Simulation summary

- S at the asymmetric 61.9° grain boundary (1 -5 5)/(-7 -1 1) (Σ17) in fluorite CoSi2, lowest configuration found in the search, areal density 3.96 solute atoms/nm²: r2SCAN meta-GGA (remark: not checked against measurements; the solute changed the boundary's structure; counted from an added atom in the bulk, though it's lower there on a host's site) segregation energy from an interstitial site in bulk CoSi2 (negative if bound) (mean per solute atom) -1.36 eV